AgCuAl2Te4 (101) surface in I-4, outermost layer Cu, subsurface Te, from the bulk band edges
functional: hybrid DFT (HSE06)
electron affinity (EA): 3.35 eV

La2Ni2O5 (011) surface in C2/c, outermost layer O, subsurface 2 O, from the bulk band edges
functional: hybrid DFT (HSE06)
electron affinity (EA): 2.41 eV

Na3Fe(CO3)(PO4) in P21/m, (001) surface plane, outermost layer NaO, subsurface C and O, from the bulk band edges
functional: hybrid DFT (HSE06)
electron affinity (EA): -0.47 eV

BiSbTe3 (10-1) surface in P21/m, outermost layer Te, subsurface Te and Sb, from the bulk band edges
functional: r2SCAN+rVV10
electron affinity (EA): 4.39 eV

La2WO6 (100) surface in Pmn21, outermost layer 2 O, subsurface O, La and W, from the bulk band edges
functional: DFT (r2SCAN)
electron affinity (EA): 2.97 eV

C2H2AgClN2S2 in P212121, (001) surface, ending in S over Ag, from the bulk band edges
functional: hybrid DFT (HSE06)
electron affinity (EA): 3.02 eV

hexagonal perovskite Ba5Ta4O15 (01-11) surface, outermost layer Ba, subsurface O, from the bulk band edges
functional: hybrid DFT (HSE06)
electron affinity (EA): 1.00 eV

TaWO5 in C2/c, (11-1) surface, ending in half a plane of W over O, from the bulk band edges
functional: r2SCAN+U
electron affinity (EA): 4.62 eV

BeSiAsP in I212121, (011) surface, ending in half a plane of As over Be, from the bulk band edges
functional: hybrid DFT (HSE06)
electron affinity (EA): 3.67 eV

double perovskite La2ZnIrO6 (11-3) surface, outermost layer O, subsurface 3 O, from the bulk band edges
functional: hybrid DFT (HSE06)
electron affinity (EA): 3.78 eV

Sr3NF3 (210) surface in Pm-3m, outermost layer half a layer of SrF2, subsurface Sr2NF, from the bulk band edges
functional: hybrid DFT (HSE06)
electron affinity (EA): 0.53 eV

SrAgAs (10-11) surface in P63/mmc, outermost layer half a layer of Sr, subsurface Ag, from the bulk band edges
functional: hybrid DFT (HSE06)
electron affinity (EA): 2.14 eV

RbMgPO4 in Pnma, (001) surface, ending in O over Rb, from the bulk band edges
functional: hybrid DFT (HSE06)
electron affinity (EA): 0.50 eV

Cu2HgSiTe3Se (110) surface in Cm, outermost layer half a layer of Hg, subsurface Te, Cu and Se, from the bulk band edges
functional: hybrid DFT (HSE06)
electron affinity (EA): 4.09 eV

Ba2InAlO5 in P63/mmc, (0001) surface, ending in half a plane of BaO over Al, from the bulk band edges
functional: hybrid DFT (HSE06)
electron affinity (EA): 1.60 eV

YAlS3 (121) surface in Pnma, outermost layer 3 S, subsurface S, from the bulk band edges
functional: hybrid DFT (HSE06)
electron affinity (EA): 3.96 eV

SrRhTeO6 (0001) surface in P312, outermost layer half a layer of Sr, subsurface 3 O, from the bulk band edges
functional: DFT (r2SCAN)
electron affinity (EA): 3.13 eV

K3ZnH5 (100) surface in I4/mcm, outermost layer K, subsurface 2 H, from the bulk band edges
functional: hybrid DFT (HSE06)
electron affinity (EA): -0.45 eV

CdAl4O7 (100) surface in C2/c, outermost layer half a layer of CdO, subsurface AlO2, from the bulk band edges
functional: DFT (r2SCAN)
electron affinity (EA): 3.08 eV

C12H10Cl3N2Sb in P-1, (1-10) surface, ending in H over Cl, from the bulk band edges
functional: hybrid DFT (HSE06)
electron affinity (EA): 3.50 eV

ordered Hf0.25Zr0.75O2 (001) surface in I-42m, outermost layer 2 O, subsurface 2 Zr, from the bulk band edges
functional: DFT (r2SCAN)
electron affinity (EA): 3.45 eV

Sr2PdO3 in Immm, (110) surface, ending in half a plane of O over Sr2PdO2, from the bulk band edges
functional: hybrid DFT (HSE06)
electron affinity (EA): 3.00 eV

AgAlP2S6 (001) surface in C2, outermost layer 3 S, subsurface P, from the bulk band edges
functional: hybrid DFT (HSE06)
electron affinity (EA): 3.59 eV

K6Na3AlSb4 (10-10) surface in P63/mmc, outermost layer 2 Sb, subsurface 2 K, from the bulk band edges
functional: r2SCAN+rVV10
electron affinity (EA): 2.63 eV

MgCrO4 (011) surface in Cmcm, outermost layer 4 O, subsurface Cr, from the bulk band edges
functional: hybrid DFT (HSE06)
electron affinity (EA): 5.40 eV

half-Heusler TiIrSb (111) surface, outermost layer Ti, subsurface Ir, from the bulk band edges
functional: DFT (r2SCAN)
electron affinity (EA): 2.91 eV

ordered ZnTe0.5Se0.5 (001) surface in I-42d, outermost layer half a layer of Zn, subsurface TeSe, from the bulk band edges
functional: hybrid DFT (HSE06)
electron affinity (EA): 3.33 eV

Ag2AlAsSe4 in I-4, (110) surface, ending in AgAlSe2 over Se, from the bulk band edges
functional: r2SCAN+rVV10
electron affinity (EA): 4.25 eV

Na2ZnS2 (101) surface in Ibam, outermost layer Na, subsurface S, from the bulk band edges
functional: hybrid DFT (HSE06)
electron affinity (EA): 2.42 eV

Gd5Y3O12 (011) surface in I212121, outermost layer GdO2, subsurface Y2O2, from the bulk band edges
functional: DFT (r2SCAN)
electron affinity (EA): 0.93 eV

BaSr2V2O8 (0001) surface in R-3m, outermost layer Sr, subsurface 3 O, from the bulk band edges
functional: DFT (r2SCAN)
electron affinity (EA): 0.97 eV

ordered Hg0.5Cd0.5Se (101) surface in I-42d, outermost layer half a layer of Hg, subsurface Se and Cd, from the bulk band edges
functional: hybrid DFT (HSE06)
electron affinity (EA): 5.54 eV